Computed values

When a surface Al atom (bonded to 3 N, and to N of the adsorbate; level with the adsorbate-free surface's top heavy atom) beside intact adsorbed SiH3(NiPr2) on bare, unpassivated (10-10) AlN (1.08 nm⁻² coverage) is calculated with r²SCAN+rVV10 (remark: at best metastable, as a reacted form is lower), the Al-N bond length (min) is 1.79 angstrom, the maximum Al–N bond length is 1.89 angstrom and the Al–N(ads) bond length is 2.21 angstrom.